Calculated properties

[PBEsol ΔSCF on r²SCAN+rVV10 geometries] hydroxyl-covered monoclinic HfO2(-111) with OH densities of 2.3 nm⁻² (terminal) and 2.3 nm⁻² (bridging), C atom (bonded to O and Ru; one of 3 alike) of intact adsorbed tricarbonyl(2,3-dimethylbutadiene)ruthenium, coverage 0.76 per nm² (remark: its lab check passed, but had no case like this; less sure, as electrons probably drifted into a level that the hole pulls down): C 1s XPS binding energy referred to the vacuum level of the surface before adsorption and calibrated to a single measured peak = 292.89 eV
[r²SCAN+rVV10] antipolar orthorhombic Pbca Hf0.5Zr0.5O2 with a manganese cation fraction of 6.25% and a compensating oxygen-vacancy concentration of 3.12% of O sites, stress-free, one quasi-random Hf15Zr15Mn2O62 cell: mean Bader charge on Mn atoms = 1.51 e, mean Bader charge on Hf atoms = 2.72 e, mean Bader charge on Zr atoms = 2.69 e, mean Bader charge on O atoms = -1.36 e
[optB88-vdW//rev-vdW-DF2] MoO2Br adsorbed on Mo(321) (remark: the same calculation in rev-vdW-DF2 missed its lab check; some starts fell apart, so it may be short-lived): adsorption energy ΔE_ads (exothermic negative) = -6.76 eV, E_f (vs. Mo(s), HBr(g), H2O(g), H2(g)) = -5.36 eV
[r2SCAN meta-GGA] amorphous InGaZnO4 (cooled at 270 K/ps), O atom (bonded to 2 In and 1 Ga; 2.79 Å from the defect) at interstitial H (charge -1; as a hydroxyl; nearest metals Zn at 2.6 Å, Zn at 2.7 Å, Zn at 2.8 Å, In at 2.9 Å and In at 3.3 Å) (remark: such values missed their lab check; a learned potential made the glass; metals trap two of the electrons, and in HSE06 such forms are almost never as stable as charge +1; includes a lasting rearrangement of the glass): ¹⁷O QCC (C_Q) = 5.67 MHz, ηQ = 0.67
[r²SCAN+rVV10] amorphous SiO2 with 4.1 OH/nm², (1-ethyl-1,4-cyclohexadiene)(ethylbenzene)ruthenium adsorbed on a full inhibitor layer of (dimethylamino)trimethylsilane (bound by SiMe3(NMe2) + H* → SiC3H9* + C2H7N; 2.8 per nm²), 1.45 nm² cell (remark: crowded by its periodic images; one patch of a glass that a learned potential made; the slab has a lower form): shortest H(molecule)–H(inhibitor) distance = 2.26 Å, Δz of the precursor's Ru from the undisturbed layer's top heavy atom, positive above it = 2.8 Å, adsorbate net charge from Bader analysis = 0.00 e
[HSE06 on r²SCAN geometries] amorphous mixed oxide of indium, gallium and zinc in the atomic proportions 10:1:1, O atom (neighbours In at 2.15 Å (which has 3 O), In at 2.17 Å (5 O), In at 2.19 Å (5 O), In at 2.37 Å (6 O); 2.45 Å from the defect) at an O vacancy (charge 0; the missing O was bonded to 3 In; nearest metals In at 1.5 Å, In at 1.9 Å, In at 2.6 Å, In at 3.0 Å and In at 3.5 Å) (remark: such values missed their lab check; a learned potential made the glass): ¹⁷O QCC (C_Q) = 1.74 MHz, ηQ = 0.41
[ωB97M-V//PBE0-D3(BJ)] gaseous Co(triaz)2, triaz: 1,3-diisopropyltriazenido (remark: a ground state's spin is unsure): ground-state spin multiplicity (2S+1) = 4
[r²SCAN+rVV10] clean Ru(0001) surface, reaction Ru(C6H6)(chd) → C12H13Ru* + H* (by C-H scission; Ru(C6H6)(chd) = (benzene)(1,3-cyclohexadiene)ruthenium) at a full inhibitor layer of (dimethylamino)trimethylsilane (bound by SiMe3(NMe2) → SiC5H14N* + ½ H2; 1.9 per nm²), less one molecule per cell,, 1.57 nm² cell (remark: not checked against measurements; a higher saddle may lie on the way): apparent barrier (transition state vs. separated reactants) = -1.93 eV, transition-state energy relative to the adsorbed state = 0.06 eV, inhibitor-induced shift in transition-state energy (inhibited minus uninhibited surface, each at its best site) = 1.20 eV
[r²SCAN-D4//ωB97X-D3(BJ)] dissociative (e,2e) ionization of gas-phase Ru(C6H6) to Ru⁺ and neutral C6H6 (remark: not checked against measurements; an atom's spin-orbit lowering may be too small): thermochemical reaction threshold ΔE(0 K) = 9.41 eV
[HSE06 ΔSCF on r²SCAN+rVV10 geometries] amorphous Si3N4 surface with 4.3 NH2 and 4.3 NH groups per nm², surface N atom (bonded to 2 H, and to C of the adsorbate; donating an H bond to N; 0.5 Å below the adsorbate-free surface's top heavy atom) beside reacted Mo(CO)6 (turned into C6H2MoNO6 (with NH2 from the slab, on Si)), coverage 0.86 per nm² (remark: its lab check passed, but had no case like this; one small patch, and a learned potential made the glass; the surface is metastable, as it has a lower form; other products may be lower): N 1s XPS binding energy referred to the vacuum level of the surface before adsorption and calibrated to a single measured peak = 403.89 eV, XPS chemical shift of N 1s from the substrate component = 2.82 eV
[LAK + defect scattering theory] CuAl in C2/m, interstitial N, cell with β = 125° (remark: not checked against measurements): Tr(Δρ0)/(3c) (c → 0) = 17.3 μΩ cm per at.%
[r2SCAN meta-GGA] amorphous mixed oxide of indium, gallium and zinc in the atomic proportions 1:3:6, In atom (with a share of the trapped electrons; neighbours O at 2.09, 2.13, 2.31 and 2.32 Å; nearest metal Zn at 2.60 Å; 4.65 Å from the defect) at interstitial H (charge -1; as a hydroxyl; nearest metals Zn at 2.4 Å, Zn at 2.5 Å, Zn at 2.6 Å, Ga at 2.6 Å and Zn at 3.0 Å) (remark: a learned potential made the glass; metals trap two of the electrons, and in HSE06 such forms are almost never as stable as charge +1; includes a lasting rearrangement of the glass): change in s-orbital occupation in the atomic sphere relative to the same atom in the defect-free structure = 0.20